Simulation summary

Zr2Ti3Cu2 in R3m by r²SCAN → PDOS(EF) of zirconium 4d orbitals per eV per atom of Zr 0.74, PDOS(EF) of titanium 3d orbitals per eV per atom of Ti 0.71, PDOS(EF) of copper 3d orbitals per eV per atom of Cu 0.14
Zr3TiZn8 in R3m by r²SCAN → average Bader volume of Zr 16.7 Å3, average Bader volume of Ti 13.8 Å3, average Bader volume of Zn 16.2 Å3
Ti2MoFe in P4/mmm by r²SCAN → largest sphere-integrated spin magnetic moment 2.17 μB
Sc3P2Te in P-3m1 by r²SCAN → hyperbolic bandwidth 0.48 eV, average interband ε₂ between 800 and 2500 nm 9.3
Ba8IrAg2 in C2/m by r2SCAN+rVV10 → mean atomic volume 49.8 A^3/atom
BaPaNbO6 in P-31c by r²SCAN → conduction-band density-of-states effective mass 14 m_0, effective density of states at the conduction band edge at 300 K 1.4e+21 per cm³, energy difference between the first and second conduction bands 0.00 eV, hole eff. mass 2.6 m_0, density of states effective mass of holes 5.0 m_0, effective density of states for holes at T = 300 K 2.8e+20 per cm³
Y2CO in C2/c by r²SCAN → 4d-projected electron count per Y site in the occupied bands 1.7, Y 4d-band center vs. EF (occupied states) -2.71 eV, 2p-projected electron count per C site in the occupied bands 3.4, C 2p-band center vs. EF (occupied states) -1.20 eV, 2p-projected electron count per O site in the occupied bands 4.9, O 2p-band center vs. EF (occupied states) -4.60 eV
Ca2PtO4 in Pbca by r²SCAN → average Ca Bader charge 1.58 e, average Pt Bader charge 1.54 e, average O Bader charge -1.17 e